With LAK on r2SCAN geometries, we obtain for ZnO (space group P63mc) with 2.08% Nb occupancy of the Zn sites (8.8×10²⁰ Nb atoms per cm³) (periodic array of neutral dopants, at the undoped r2SCAN lattice, site symmetry m, no spin-orbit coupling) (remark: not checked against measurements; another form is close in energy, and other methods may prefer it) a dopant scattering potential for electrons (rms matrix element times cell volume, between states 0.60 Å⁻¹ apart and 1.05 eV from the band edge) of 21 eV Å³.

Calculations on β-Ga2O3 (C2/m) with substitutional Si_Ga at a concentration of 1.6×10²¹ cm⁻³ (4.17% of Ga sites) (neutral dopants periodically arranged on C_s sites with 4-fold oxygen coordination, undoped lattice constants from r2SCAN, SOC omitted) with r2SCAN (remark: not checked against measurements) yield a dopant scattering potential for electrons (rms matrix element times cell volume, between states 0.67 Å⁻¹ apart and 1.21 eV from the band edge) of 34 eV Å³.

Calculations on 4H-SiC (P63mc) with Ge on 6.25% of the C sites (3.0×10²¹ cm⁻³) (periodic array of neutral dopants, site beside 4 Si (hexagonal), at the undoped r2SCAN lattice, site symmetry 3m, no spin-orbit coupling) with HSE06 on r2SCAN geometries (remark: not checked against measurements; another form is close in energy, and other methods may prefer it) yield a dopant scattering potential for electrons (rms matrix element times cell volume, between states 1.18 Å⁻¹ apart and 0.00 eV from the band edge) of 37 eV Å³.

With LAK on r2SCAN geometries, we obtain for Fd-3m Si with [Sn_Si] = 1.5×10²¹ cm⁻³ (3.12% of lattice sites) (without spin-orbit coupling, periodic arrangement of neutral dopant atoms, undoped bulk r2SCAN cell dimensions) (remark: not checked against measurements) a dopant scattering potential for electrons (rms matrix element times cell volume, between states 1.15 Å⁻¹ apart and 0.13 eV from the band edge) of 14 eV Å³.

With r2SCAN, we obtain for InGaZnO4:Al (R3m, 11.1% substitution on the In site, [Al] = 1.4×10²¹ cm⁻³) (Ga and Zn ordered into separate layers, periodic impurities in the neutral charge state, lattice vectors from r2SCAN before doping, SOC off) (remark: not checked against measurements) a dopant scattering potential for electrons (rms matrix element times cell volume, between states 0.73 Å⁻¹ apart and 1.51 eV from the band edge) of 47 eV Å³.